Computed values

Within HSE06+SOC, valence-band holes in half-Heusler LuNiBi is found to have a S (300 K, doping 1e+18 cm⁻³) of 23 uV/K, a S (300 K, doping 1e+19 cm⁻³) of 144 uV/K and a S (300 K, doping 1e+20 cm⁻³) of 65 uV/K.

ZnNi4O5 (Immm) (at 300 K) was studied in r²SCAN+U, where its third-order anharmonic force in classically sampled thermal configurations as a percent of the harmonic force equals 17, its four-phonon scattering as a percentage of all scattering of heat-carrying phonons equals 8 and its wave-like tunneling share of κ_L in percent equals 3.